Simulation summary

When C<sub>4</sub>NSc<sub>8</sub> in R-3m, #166 is calculated with DFT (r2SCAN), the density ρ is 3.40 g/cm3, the decomposition energy ΔE<sub>d</sub> (compound minus competing phases) is 36 meV atom⁻¹, the E<sub>coh</sub> is 6.00 eV per atom and the DOS at the Fermi level is 0.21 per eV per atom. We ran hybrid DFT (HSE06) on RhSn10Ge4SbO32 in P1 and found that its computed band gap E<sub>g</sub> is 1.96 eV. We ran DD-r2SCANH with spin-orbit coupling on AlBeLiS<sub>4</sub>Zn in Pc, #7 and found that its excess of the smallest direct bandgap over the fundamental bandgap at the DD-r2SCANH level is 0.00 eV. When IrLa<sub>2</sub>O<sub>12</sub>Ta<sub>3</sub> in P-1, #2 is calculated with r2SCANh, the E<sub>form</sub> is -3.04 eV per atom. When GaAlSeS in P63mc is calculated with DFT (r2SCAN), the magnetic moment is 0.00 Bohr magnetons per atom. When CsIn<sub>2</sub>Te<sub>4</sub> in C2/m, #12 is calculated with r2SCAN+rVV10, the density ρ is 4.88 g/cm3, the decomposition energy ΔE<sub>d</sub> (compound minus competing phases) is 108 meV atom⁻¹ and the E<sub>coh</sub> is 2.87 eV per atom. We ran r2SCAN+rVV10 on the (110) CoRbSe<sub>2</sub> surface in C2/c, #15 and found that its surface energy σ is 0.25 J/m². When Cd<sub>5</sub>InLiS<sub>7</sub> in Pm, #6 is calculated with HSE06+D3, the computed band gap E<sub>g</sub> is 2.20 eV. We ran hybrid DFT (HSE06) on ordered In<sub>0.5</sub>Ga<sub>1.5</sub>O<sub>3</sub> in Cm, #8 and found that its cell volume per atom is 11.8 Å³/atom. We ran DFT (r2SCAN) on MoB6O12 in R-3 and found that its shear modulus of elasticity is 26 GPa and its Young's modulus (Y) is 66 GPa. When delafossite CuLaO<sub>2</sub> in R-3m, #166 is calculated with hybrid DFT (HSE06), the computed smallest direct gap is 3.95 eV. When AgCsIn<sub>4</sub> in P4/nmm, #129 is calculated with r2SCAN+rVV10, the computed band gap E<sub>g</sub> is 0.00 eV.